{"formula": "monoclinic gadolinium rhodium telluride Gd6Rh4Te15", "sg": "C2/m", "xc": "PBE+U", "highest spin magnetic moment among all atomic sites [μ_B]": 6.910}
{"formula": "orthorhombic rubidium lanthanum magnesium oxide RbLaMgO3", "sg": "Imm2", "case": "P = 2 GPa", "xc": "DFT-PBE", "calculated band-gap energy [eV]": 2.1}
{"formula": "tetragonal lead strontium titanium oxide PbSrTi2O6", "sg": "P4mm", "xc": "PET-OMAD-S+D3(BJ) (machine-learned potential)", "volume [Å^3/atom]": 12}
{"formula": "orthorhombic intermetallic PrNi2Cd2Al8", "sg": "Cmcm", "xc": "DFT-PBE", "volume [Å^3/atom]": 17}
{"formula": "monoclinic In3PAsSb", "sg": "Cm", "case": "biaxial ε∥ = +1.2%, (100) plane", "xc": "DFT-PBE", "energy difference ΔE with respect to the unstrained lattice [meV/atom]": 2.613, "mean in-plane stress σ∥ (positive = tensile) [GPa]": 1.102}
{"formula": "hexagonal Lu2ZrN2S2", "sg": "P-6m2", "xc": "vdW-DF-cx", "effective mass of electrons [m_e]": 0.55}
{"formula": "CsCl-type TiZn", "case": "biaxial ε∥ = +0.8%, (001) plane", "xc": "DFT-r2SCAN", "calculated band-gap energy [eV]": 0.0}
{"formula": "ScGaAl2O6", "sg": "R3", "xc": "MACE-MPA-0 (machine-learned potential)", "remark": "without LO-TO splitting", "highest phonon wavenumber at q = 0 (without LO–TO splitting) [cm^-1]": 687}